Formula, Case, Theory, Remark, Result
"reactant complex (RC) of MoO2I2 + (CH3)3CNH2 → MoO2((CH3)3CNH)I + HI, a gas-phase protolysis", multiplicity = 1, r²SCAN-D4//ωB97X-D3(BJ), not checked against measurements, enthalpy at 298 K relative to the separated reactants -68.8 kJ/mol
reaction Ir(MeCp)(cod)* → Ir(cod)* + (MeCp)* on Ir(111) precovered with 5.0 O per nm², "1.61 nm² cell, cod: 1,5-cyclooctadiene", RPBE//rev-vdW-DF2, "the barrier may be too high, as the path starts above the reactants' lowest state; the saddle is mainly another motion than the bond's breaking; the reactant is unbound in this method, so this means little", activation barrier from the adsorbed reactant 1.92 eV
SiO2/strained-Si0.75Ge0.25(001) (in-plane lattice constant of Si), Si atom (bonded to 3 Si at 2.37 to 2.38 Å; 3.8 Å from the defect's centre; 1.7 Å into the Si0.75Ge0.25 from the interface) at a Si vacancy (charge 0; 2.0 Å into the Si0.75Ge0.25 from the interface) in a stack, r²SCAN ΔSCF on HSE06 geometries, atoms' shifts narrowly missed their lab check; one small model of the interface; the alloy is an ordered stand-in; atoms move off their sites; the frozen core made Si's shifts 12% too large in test molecules, core-level Si 2p binding-energy shift (relative to the same atom without the defect) -0.76 eV
reaction Al(C2H5)(Cp)* → Al(C2H5)* + (Cp)* on Al-terminated NiAl(100), -, rev-vdW-DF2, "this method puts whole depositions too far uphill; an adsorbate's ring lies on the surface, and has nearly left its metal", reaction energy (each species adsorbed separately) -1.07 eV